Computed values

formula  symmetry  case  theory  E_vac − E_VBM [eV]
Cs2 H1 Pb1 Sb1  P21/m, no. 11  (010) surface, 11.6 Å thick  rMS-RPBEl  2.42
Ag3 Au1 Se2  R32, no. 155  (10-10) surface, 6.3 Å thick  LDA  5.86
Al1 Cl6 Rh1  -  cobalt atom occupying a rhodium lattice site (CoRh) in a sheet, substituted fraction x = 1/4  PBEsol  6.79
SiAsS  P-1  sheet, 2 layers  r2SCAN+D3(BJ)  5.57